Calculated properties

| crystal | space group | case | theory | remark | result | lab value |
|---|---|---|---|---|---|---|
| ordered Hf0.25Ti0.75O2 | C2/m, monoclinic | +2% biaxial strain in the (100) plane | PBEsol | - | volume 11.0 Å³/atom | - |
| bixbyite-type aluminum(III) oxide | - | - | PBE | - | density 3.753 g/cm³; mean distance to the nearest neighbour 1.876 Å; lattice constant a 8.970 Å; mean distance from the Al site to its 6 nearest neighbours 1.934 Å | Al2O3 (phase not stated): density = 3.98 g/cm³ |
| ordered Sn0.5Ge0.5O2 | P21/c, monoclinic | +3% biaxial strain in the (001) plane | rigid-ion Morse (force field) | - | volume 11.1 Å³/atom | - |
| O12Te3W | Pmm2, orthorhombic | - | rVV10 | - | density 6.369 g/cm³; mean distance to the nearest neighbour 1.897 Å; lattice constant a 3.803 Å; lattice constant b 3.863 Å; lattice constant c 13.46 Å; mean distance from the Te site to its 5 nearest neighbours 1.973 Å | - |
| ordered Ga0.5Al0.5As | P3m1, trigonal | +3.6% biaxial strain in the (0001) plane | revPBE+SOC | - | mean electron effective mass 0.13 m_e | - |
| HfSSe3V | P3m1, trigonal | spins alternating (10-10) planes | LDA | - | net magnetic moment 0.00 μB/atom | - |
| Fe2GeO | Cmmm | - | MACE-MPA-0 (machine-learned potential) | doubtful: it relaxed to a cell whose proportions differ from the given one's by over 8% | lowest optical phonon at the zone centre (negative if imaginary) -84.28 cm⁻¹ | - |
| ordered LiTa0.5Nb0.5O3 | R3, rhombohedral | +1.5% biaxial strain in the (10-10) plane | PBEsol | - | lattice constant c 14.40 Å; density 5.634 g/cm³; mean distance to the nearest neighbour 1.949 Å; shortest distance from Ta to its first shell of neighbours 1.906 Å; longest distance from Ta to its first shell of neighbours 2.106 Å; strain normal to the (10-10) plane -0.896 % | - |
| ordered Mg0.5Zn0.5O | Pmn21, orthorhombic | - | PBE+U | - | calculated band gap 2.25 eV | Mg0.5Zn0.5O (alloy): band gap = 4.5 eV (film, metastable solid solution) |
| CdFeO2 | P4/mmm, tetragonal | - | RPBE | - | density of states within about 0.2 eV of the Fermi level 0.945 states/eV per atom; mean Fermi velocity 1.338 10⁵ m/s; spin polarisation near the Fermi level -97.85 %; largest spin moment on one atom 3.725 μB | - |
| Al8CaY | Cmmm, orthorhombic | +1.2% uniaxial strain along [010] | LDA | - | volume 19.6 Å³/atom | - |
| ordered W0.25Mo0.75S0.75Se1.25 | Pm, monoclinic | - | PBE+D3(BJ) | - | calculated smallest direct gap 1.092 eV | - |
| ordered TaWSe2.5Te1.5 | P3m1, trigonal | - | rev-vdW-DF2 | - | formation energy -0.46 eV/atom | - |
| CdSeTe2Zn2 | P3m1, trigonal | - | PBEsol | - | volume 28.0 Å³/atom | - |
| GeSSe | P3m1, trigonal | - | PET-MAD-S 1.6+D3(BJ) (machine-learned potential) | without LO-TO splitting | highest zone-center phonon frequency 362 cm-1 | - |
| CrCuTe2 | P-3m1, trigonal | - | PET-OMat-S (machine-learned potential) | - | elastic constant C44 14.80 GPa; Poisson's ratio (Hill average) 0.390; longitudinal speed of sound in a polycrystal 3.475 km/s; transverse speed of sound in a polycrystal 1.477 km/s; elastic Debye temperature 178.6 K | - |
| CaSnF6 | R-3 | - | PET-OMat-S (machine-learned potential) | - | volume 18.4 Å³/atom | - |
| titanium monosilicide | Cmmm, orthorhombic | - | PBE | - | density of states within about 0.2 eV of the Fermi level 0.596 states/eV per atom; mean Fermi velocity 4.297 10⁵ m/s | - |
| Hf2KLaO6 | Amm2, orthorhombic | - | PBE | - | formation energy -3.31 eV/atom | - |
| HfPt5 | F-43m, cubic | - | PBE | - | formation energy -0.52 eV/atom | - |
| B2CdO6Zr | R-3, rhombohedral | +1% biaxial strain in the (0001) plane | HSE06@PBE | - | calculated band gap 5.39 eV | - |
| ordered AlTa0.5Nb0.5O4 | Cm, monoclinic | - | PBEsol | - | mean electron effective mass 1.51 m_e | - |
| platinum disulphide | - | atomically thin sheet | LAK | - | ionization energy 6.77 eV | - |
| hafnium(III) nitride | Fm-3m, cubic | on the lattice of TiN | rev-vdW-DF2 | - | density of states within about 0.2 eV of the Fermi level 0.248 states/eV per atom; mean Fermi velocity 12.63 10⁵ m/s | - |